First-principles data

With r2SCAN, we obtain for monoclinic BaCl$_{3}$S$_{3}$Sr$_{2}$Tl$_{3}$ (space group Cm, #8) ((001) plane strained biaxially by +1%) a computed bandgap of 3.0 eV.
With r2SCAN+SOC, we obtain for orthorhombic Mo$_{2}$Ti (space group Cmmm, #65) (in the TiNb$_{2}$ lattice) an electronic DOS in a window of about ±0.2 eV centered on the Fermi energy of 1.257 states/eV per atom.